{"compound": "a-S0.32Se0.26Sb0.22As0.2", "method": "r2SCAN+rVV10", "remark": "a learned potential made the glass; its conductivities tend to be high", "Cahill-Pohl minimum thermal conductivity at 300 K [W m-1 K-1]": 0.29, "high-temperature amorphous limit of thermal conductivity (Cahill–Pohl) [W m-1 K-1]": 0.30, "longitudinal sound velocity [km/s]": 2.40, "shear-wave velocity VS [km/s]": 1.28}
{"compound": "amorphous C51Si31N18 at 2.903 g/cm³", "method": "r2SCAN+rVV10", "remark": "a learned potential made the glass", "Cahill-Pohl minimum thermal conductivity at 300 K [W m-1 K-1]": 1.7, "high-temperature amorphous limit of thermal conductivity (Cahill–Pohl) [W m-1 K-1]": 2.9, "longitudinal sound velocity [km/s]": 11.1, "shear-wave velocity VS [km/s]": 6.50}
{"compound": "a-Ti0.67Nb0.17Ga0.09Zr0.07O2.04", "method": "r2SCAN+rVV10", "remark": "a learned potential made the glass", "Cahill-Pohl minimum thermal conductivity at 300 K [W m-1 K-1]": 1.1, "high-temperature amorphous limit of thermal conductivity (Cahill–Pohl) [W m-1 K-1]": 1.3, "longitudinal sound velocity [km/s]": 6.12, "shear-wave velocity VS [km/s]": 3.21}
{"compound": "a-Ti0.77Hf0.23Ox", "method": "r2SCAN+rVV10", "remark": "a learned potential made the glass", "Cahill-Pohl minimum thermal conductivity at 300 K [W m-1 K-1]": 1.1, "high-temperature amorphous limit of thermal conductivity (Cahill–Pohl) [W m-1 K-1]": 1.3, "longitudinal sound velocity [km/s]": 5.71, "shear-wave velocity VS [km/s]": 3.07}
{"compound": "a-Ta0.35Te0.65O2.17", "method": "r2SCAN+rVV10", "remark": "a learned potential made the glass", "Cahill-Pohl minimum thermal conductivity at 300 K [W m-1 K-1]": 0.63, "high-temperature amorphous limit of thermal conductivity (Cahill–Pohl) [W m-1 K-1]": 0.66, "longitudinal sound velocity [km/s]": 3.40, "shear-wave velocity VS [km/s]": 1.93}
{"compound": "a-In0.35Mg0.29Sn0.23Hf0.13O1.54", "method": "r2SCAN+rVV10", "remark": "a learned potential made the glass", "Cahill-Pohl minimum thermal conductivity at 300 K [W m-1 K-1]": 0.98, "high-temperature amorphous limit of thermal conductivity (Cahill–Pohl) [W m-1 K-1]": 1.1, "longitudinal sound velocity [km/s]": 5.24, "shear-wave velocity VS [km/s]": 2.73}
{"compound": "a-S0.84Ge0.16", "method": "r2SCAN+rVV10", "remark": "a learned potential made the glass; its conductivities tend to be high", "Cahill-Pohl minimum thermal conductivity at 300 K [W m-1 K-1]": 0.30, "high-temperature amorphous limit of thermal conductivity (Cahill–Pohl) [W m-1 K-1]": 0.30, "longitudinal sound velocity [km/s]": 2.42, "shear-wave velocity VS [km/s]": 1.26}
{"compound": "a-Nb0.57Ti0.37Ta0.06O2.31", "method": "r2SCAN+rVV10", "remark": "a learned potential made the glass", "Cahill-Pohl minimum thermal conductivity at 300 K [W m-1 K-1]": 0.99, "high-temperature amorphous limit of thermal conductivity (Cahill–Pohl) [W m-1 K-1]": 1.1, "longitudinal sound velocity [km/s]": 5.37, "shear-wave velocity VS [km/s]": 2.91}
{"compound": "amorphous aluminum hafnium oxynitride (Hf/(Al+Hf) = 0.25, N/(N+O) = 0.12)", "method": "r2SCAN+rVV10", "remark": "a learned potential made the glass", "Cahill-Pohl minimum thermal conductivity at 300 K [W m-1 K-1]": 1.2, "high-temperature amorphous limit of thermal conductivity (Cahill–Pohl) [W m-1 K-1]": 1.5, "longitudinal sound velocity [km/s]": 6.60, "shear-wave velocity VS [km/s]": 3.52}
{"compound": "a-Zr0.36La0.26Si0.26Hf0.12O1.87", "method": "r2SCAN+rVV10", "remark": "a learned potential made the glass", "Cahill-Pohl minimum thermal conductivity at 300 K [W m-1 K-1]": 0.92, "high-temperature amorphous limit of thermal conductivity (Cahill–Pohl) [W m-1 K-1]": 1.0, "longitudinal sound velocity [km/s]": 5.19, "shear-wave velocity VS [km/s]": 2.66}
{"compound": "amorphous boron-carbon-nitrogen-hydrogen (20 at.% B, 12 at.% C, 18 at.% N and 50 at.% H, ρ = 1.810 g/cm³)", "method": "r2SCAN+rVV10", "remark": "a learned potential made the glass; the glass is under strong stress", "Cahill-Pohl minimum thermal conductivity at 300 K [W m-1 K-1]": 1.9, "high-temperature amorphous limit of thermal conductivity (Cahill–Pohl) [W m-1 K-1]": 3.2, "longitudinal sound velocity [km/s]": 9.27, "shear-wave velocity VS [km/s]": 4.84}
{"compound": "amorphous silicon-nitrogen-hydrogen (50 at.% Si, 35 at.% N and 15 at.% H, ρ = 2.273 g/cm³)", "method": "r2SCAN+rVV10", "remark": "a learned potential made the glass", "Cahill-Pohl minimum thermal conductivity at 300 K [W m-1 K-1]": 1.3, "high-temperature amorphous limit of thermal conductivity (Cahill–Pohl) [W m-1 K-1]": 1.6, "longitudinal sound velocity [km/s]": 7.78, "shear-wave velocity VS [km/s]": 4.68}
{"compound": "amorphous In57Mg30Al13 oxide", "method": "r2SCAN+rVV10", "remark": "a learned potential made the glass", "Cahill-Pohl minimum thermal conductivity at 300 K [W m-1 K-1]": 1.0, "high-temperature amorphous limit of thermal conductivity (Cahill–Pohl) [W m-1 K-1]": 1.2, "longitudinal sound velocity [km/s]": 5.50, "shear-wave velocity VS [km/s]": 2.85}
{"compound": "a-Zr0.53Ta0.35Y0.12O2.12", "method": "r2SCAN+rVV10", "remark": "a learned potential made the glass", "Cahill-Pohl minimum thermal conductivity at 300 K [W m-1 K-1]": 0.91, "high-temperature amorphous limit of thermal conductivity (Cahill–Pohl) [W m-1 K-1]": 1.0, "longitudinal sound velocity [km/s]": 4.85, "shear-wave velocity VS [km/s]": 2.61}
{"compound": "amorphous In66Sn20Mg14 oxide", "method": "r2SCAN+rVV10", "remark": "a learned potential made the glass", "Cahill-Pohl minimum thermal conductivity at 300 K [W m-1 K-1]": 0.91, "high-temperature amorphous limit of thermal conductivity (Cahill–Pohl) [W m-1 K-1]": 1.0, "longitudinal sound velocity [km/s]": 5.05, "shear-wave velocity VS [km/s]": 2.51}
{"compound": "a-Si0.78P0.22O2.11", "method": "r2SCAN+rVV10", "remark": "a learned potential made the glass", "Cahill-Pohl minimum thermal conductivity at 300 K [W m-1 K-1]": 1.0, "high-temperature amorphous limit of thermal conductivity (Cahill–Pohl) [W m-1 K-1]": 1.1, "longitudinal sound velocity [km/s]": 5.46, "shear-wave velocity VS [km/s]": 3.29}
{"compound": "a-Se0.44Ge0.36As0.2", "method": "r2SCAN+rVV10", "remark": "a learned potential made the glass; its conductivities tend to be high", "Cahill-Pohl minimum thermal conductivity at 300 K [W m-1 K-1]": 0.35, "high-temperature amorphous limit of thermal conductivity (Cahill–Pohl) [W m-1 K-1]": 0.36, "longitudinal sound velocity [km/s]": 2.79, "shear-wave velocity VS [km/s]": 1.54}
{"compound": "amorphous silicon oxynitride (N/(N+O) = 0.35)", "method": "r2SCAN+rVV10", "remark": "a learned potential made the glass", "Cahill-Pohl minimum thermal conductivity at 300 K [W m-1 K-1]": 1.3, "high-temperature amorphous limit of thermal conductivity (Cahill–Pohl) [W m-1 K-1]": 1.7, "longitudinal sound velocity [km/s]": 7.62, "shear-wave velocity VS [km/s]": 4.48}
{"compound": "a-Si0.59Mg0.33Al0.08O1.63", "method": "r2SCAN+rVV10", "remark": "a learned potential made the glass", "Cahill-Pohl minimum thermal conductivity at 300 K [W m-1 K-1]": 1.2, "high-temperature amorphous limit of thermal conductivity (Cahill–Pohl) [W m-1 K-1]": 1.4, "longitudinal sound velocity [km/s]": 6.33, "shear-wave velocity VS [km/s]": 3.60}
{"compound": "amorphous Si40Al31Hf29 oxide", "method": "r2SCAN+rVV10", "remark": "a learned potential made the glass", "Cahill-Pohl minimum thermal conductivity at 300 K [W m-1 K-1]": 1.0, "high-temperature amorphous limit of thermal conductivity (Cahill–Pohl) [W m-1 K-1]": 1.1, "longitudinal sound velocity [km/s]": 5.31, "shear-wave velocity VS [km/s]": 2.92}
{"compound": "amorphous Ge18Se29Te27S26", "method": "r2SCAN+rVV10", "remark": "a learned potential made the glass; its conductivities tend to be high", "Cahill-Pohl minimum thermal conductivity at 300 K [W m-1 K-1]": 0.26, "high-temperature amorphous limit of thermal conductivity (Cahill–Pohl) [W m-1 K-1]": 0.26, "longitudinal sound velocity [km/s]": 2.20, "shear-wave velocity VS [km/s]": 1.20}
{"compound": "a-Se0.57Ge0.35Sb0.08", "method": "r2SCAN+rVV10", "remark": "a learned potential made the glass; its conductivities tend to be high", "Cahill-Pohl minimum thermal conductivity at 300 K [W m-1 K-1]": 0.29, "high-temperature amorphous limit of thermal conductivity (Cahill–Pohl) [W m-1 K-1]": 0.30, "longitudinal sound velocity [km/s]": 2.40, "shear-wave velocity VS [km/s]": 1.30}
{"compound": "a-Ti0.63Al0.2La0.17O1.81", "method": "r2SCAN+rVV10", "remark": "a learned potential made the glass", "Cahill-Pohl minimum thermal conductivity at 300 K [W m-1 K-1]": 1.2, "high-temperature amorphous limit of thermal conductivity (Cahill–Pohl) [W m-1 K-1]": 1.4, "longitudinal sound velocity [km/s]": 6.40, "shear-wave velocity VS [km/s]": 3.30}
{"compound": "amorphous Si91Mg9 oxynitride with 60% N", "method": "r2SCAN+rVV10", "remark": "a learned potential made the glass", "Cahill-Pohl minimum thermal conductivity at 300 K [W m-1 K-1]": 1.5, "high-temperature amorphous limit of thermal conductivity (Cahill–Pohl) [W m-1 K-1]": 2.0, "longitudinal sound velocity [km/s]": 8.64, "shear-wave velocity VS [km/s]": 5.02}
{"compound": "amorphous Y39Hf31Al30 oxide", "method": "r2SCAN+rVV10", "remark": "a learned potential made the glass", "Cahill-Pohl minimum thermal conductivity at 300 K [W m-1 K-1]": 0.99, "high-temperature amorphous limit of thermal conductivity (Cahill–Pohl) [W m-1 K-1]": 1.1, "longitudinal sound velocity [km/s]": 5.31, "shear-wave velocity VS [km/s]": 2.82}
{"compound": "amorphous In73Si27 oxide", "method": "r2SCAN+rVV10", "remark": "a learned potential made the glass", "Cahill-Pohl minimum thermal conductivity at 300 K [W m-1 K-1]": 0.92, "high-temperature amorphous limit of thermal conductivity (Cahill–Pohl) [W m-1 K-1]": 1.0, "longitudinal sound velocity [km/s]": 5.07, "shear-wave velocity VS [km/s]": 2.53}
{"compound": "a-Sn0.5Si0.3Ge0.2O2", "method": "r2SCAN+rVV10", "remark": "a learned potential made the glass", "Cahill-Pohl minimum thermal conductivity at 300 K [W m-1 K-1]": 0.89, "high-temperature amorphous limit of thermal conductivity (Cahill–Pohl) [W m-1 K-1]": 0.99, "longitudinal sound velocity [km/s]": 4.77, "shear-wave velocity VS [km/s]": 2.62}
{"compound": "amorphous Si46Mg22Al17Zr15 oxide", "method": "r2SCAN+rVV10", "remark": "a learned potential made the glass", "Cahill-Pohl minimum thermal conductivity at 300 K [W m-1 K-1]": 1.1, "high-temperature amorphous limit of thermal conductivity (Cahill–Pohl) [W m-1 K-1]": 1.3, "longitudinal sound velocity [km/s]": 5.95, "shear-wave velocity VS [km/s]": 3.42}
{"compound": "amorphous aluminum silicon lanthanum oxynitride (Si/(Al+Si+La) = 0.3, La/(Al+Si+La) = 0.15, N/(N+O) = 0.26)", "method": "r2SCAN+rVV10", "remark": "a learned potential made the glass", "Cahill-Pohl minimum thermal conductivity at 300 K [W m-1 K-1]": 1.2, "high-temperature amorphous limit of thermal conductivity (Cahill–Pohl) [W m-1 K-1]": 1.4, "longitudinal sound velocity [km/s]": 6.47, "shear-wave velocity VS [km/s]": 3.53}
{"compound": "a-C7H3 (ρ = 2.675 g/cm³)", "method": "r2SCAN+rVV10", "remark": "a learned potential made the glass; the glass is under strong stress", "Cahill-Pohl minimum thermal conductivity at 300 K [W m-1 K-1]": 2.0, "high-temperature amorphous limit of thermal conductivity (Cahill–Pohl) [W m-1 K-1]": 5.8, "longitudinal sound velocity [km/s]": 14.6, "shear-wave velocity VS [km/s]": 8.76}
{"compound": "amorphous silicon calcium oxynitride (Ca/(Si+Ca) = 0.42, N/(N+O) = 0.18)", "method": "r2SCAN+rVV10", "remark": "a learned potential made the glass", "Cahill-Pohl minimum thermal conductivity at 300 K [W m-1 K-1]": 1.1, "high-temperature amorphous limit of thermal conductivity (Cahill–Pohl) [W m-1 K-1]": 1.3, "longitudinal sound velocity [km/s]": 6.47, "shear-wave velocity VS [km/s]": 3.50}
{"compound": "amorphous silicon zirconium oxynitride (Zr/(Si+Zr) = 0.07, N/(N+O) = 0.62)", "method": "r2SCAN+rVV10", "remark": "a learned potential made the glass", "Cahill-Pohl minimum thermal conductivity at 300 K [W m-1 K-1]": 1.4, "high-temperature amorphous limit of thermal conductivity (Cahill–Pohl) [W m-1 K-1]": 2.0, "longitudinal sound velocity [km/s]": 8.56, "shear-wave velocity VS [km/s]": 4.90}